First-principles data

defect complex of an oxygen vacancy and an added nitrogen atom near the a-ZrO₂/a-Al₂O₃ heterointerface (in the amorphous Al₂O₃, 0.1 Å away from interface 1) was studied in HISS (remark: one site in one model; a nearby site is lower; a lower state of another sort isn't counted; not checked against measurements), where its N binding energy at fixed charge state q = 0 (free-atom reference, positive = bound) equals 6.57 eV. model 2 of the a-HfO₂/a-SiO₂ interface with a nearby O vacancy and added N (in the amorphous HfO₂, 1.0 Å away from interface 1) was studied in DFT (r2SCAN) (remark: one site in one model; not checked against measurements), where its N binding energy at fixed charge state q = +1 (free-atom reference, positive = bound) equals 3.49 eV, its N binding energy at fixed charge state q = 0 (free-atom reference, positive = bound) equals 6.07 eV and its dissociation energy for release of a free N atom, E_F = E_CBM of a-HfO₂ equals 9.26 eV. Within DFT (r2SCAN), defect complex of an oxygen vacancy and an added nitrogen atom near the a-Al₂O₃/a-InGa₃Zn₂O₈ heterointerface (in the amorphous Al₂O₃, 5.2 Å away from interface 1) (remark: one site in one model; a lower structure may be missing; includes a wider rearrangement of the stack; not checked against measurements) is found to have a N binding energy at fixed charge state q = +2 (free-atom reference, positive = bound) of 2.30 eV. Within DFT (r2SCAN), an O vacancy with added N near the interface of amorphous HfO2 on amorphous InGa3Zn2O8 (0.7 Å into the amorphous InGa3Zn2O8 from interface 1) (remark: one site in one model; a nearby site is lower; a lower state of another sort isn't counted; a lower structure may be missing; includes a wider rearrangement of the stack; an unsure charge correction; not checked against measurements) is found to have a nitrogen binding energy (positive when bound, relative to the free atom) for E_F at the top of the valence band of amorphous InGa₃Zn₂O₈ of 6.56 eV and an energy gain on capture of a free N atom (positive if bound), Fermi level at the centre of the a-InGa₃Zn₂O₈ gap of 3.99 eV. a near-interfacial (V_O + N) defect in the a-Al₂O₃/bixbyite In₂O₃(001) heterostructure (in the amorphous Al₂O₃, 0.1 Å away from interface 1) was studied in hybrid DFT (HSE06) (remark: one site in one model; includes a wider rearrangement of the stack; the defect moves or rebonds away from this site; not checked against measurements), where its N binding energy at fixed charge state q = +1 (free-atom reference, positive = bound) equals 3.39 eV. Within hybrid DFT (HSE06), an O vacancy with added N near the interface of amorphous Al2O3 on amorphous InGaZnO4 (1.5 Å into the amorphous InGaZnO4 from interface 1) (remark: one site in one model; a nearby site is lower; a lower state of another sort isn't counted; a lower structure may be missing; the passivant doesn't stay bonded at the defect; includes a wider rearrangement of the stack; its depth differs with its charge; not checked against measurements) is found to have a nitrogen binding energy (positive when bound, relative to the free atom) for E_F at the top of the valence band of amorphous InGaZnO₄ of 8.20 eV and an energy gain on capture of a free N atom (positive if bound), Fermi level at the centre of the a-InGaZnO₄ gap of 4.26 eV. Within HISS, V_O+N near the a-Al₂O₃/ZnO(11-20) interface (in the amorphous Al₂O₃, 0.5 Å away from interface 1) (remark: one site in one model; not checked against measurements) is found to have a N binding energy at fixed charge state q = 0 (free-atom reference, positive = bound) of 5.94 eV. Within hybrid DFT (HSE06), defect complex of an oxygen vacancy and an added nitrogen atom near the a-SiO₂/a-InGaZnO₄ heterointerface (in the amorphous InGaZnO₄, 6.3 Å away from interface 2) (remark: one site in one model; not checked against measurements) is found to have a N binding energy at fixed charge state q = 0 (free-atom reference, positive = bound) of 3.73 eV. an As vacancy with added N near the Al₂O₃/Ga-terminated GaAs(001) interface (depth 1.7 Å in GaAs from interface 1, upper cation-terminated GaAs(001)/Al₂O₃ interface) was studied in hybrid DFT (HSE06) (remark: one site in one model; includes a wider rearrangement of the stack; not checked against measurements), where its N binding energy at fixed charge state q = -1 (free-atom reference, positive = bound) equals 5.49 eV. defect complex of an oxygen vacancy and an added nitrogen atom near the a-ZrO₂/a-SiO₂ heterointerface (in the amorphous ZrO₂, 1.2 Å away from interface 1) was studied in DFT (r2SCAN) (remark: one site in one model; the defect moves or rebonds away from this site; a lower structure may be missing; includes a wider rearrangement of the stack; not checked against measurements), where its N binding energy at fixed charge state q = +2 (free-atom reference, positive = bound) equals 1.54 eV.